Formula & Space group & Case & Functional & Remark & Density of states within about 0.4 eV of the Fermi level [states/eV per atom] \\
\hline
tetragonal Ba$_{2}$AuInCl$_{8}$ & P4mm, no. 99 & external pressure of 2 GPa & PBE+D4 & doubtful & 0.175 \\